With HSE06@PBE, we obtain for the (100) surface of β-Ga2O3 (C2/m) (12.1 Å film) a theoretical E_gap of 3.6 eV. When bulk Ga2O3 (β, C2/m) is measured, the optical gap is 4.7 eV (single crystal, (100) face, UV transmission). Calculations on cubic Cd₄TeSe₃ (P4̄3m) with revPBE+D3(BJ) yield a cell volume per atom of 30 A^3/atom. With MACE-MPA-0 (machine-learned potential), we obtain for a neutral silicon vacancy (VSi) in cubic NiMoSi (F4̄3m) (pure-element reservoirs, 24-atom supercell) a formation enthalpy of 2.7 eV. With rSCAN, we obtain for InGaBAl3P6 (Cm) (remark: doubtful: it includes the strain energy of another functional's geometry) an E_form of -0.5 eV per atom.